{"compound": "Sc4GaAl3", "space_group": "R-3m", "method": "DFT (r2SCAN)", "interband ε2 (0.5 eV)": 9.0, "interband ε2 (0.75 eV)": 14, "interband ε2 (1 eV)": 19, "interband ε2 (1.25 eV)": 24, "interband ε2 (1.5 eV)": 39, "interband ε2 (2 eV)": 29}
{"compound": "BaPt3GeSi", "space_group": "#63", "method": "DFT (r2SCAN)", "unscreened plasma energy of free electrons [eV]": 3.90, "least unscreened plasma energy over polarisations [eV]": 2.81, "lowest plasmon [eV]": 11.78, "sunlight absorbed by an opaque piece [%]": 51, "daylight through a 10 nm film [%]": 38, "width of hyperbolic range [eV]": 0.00}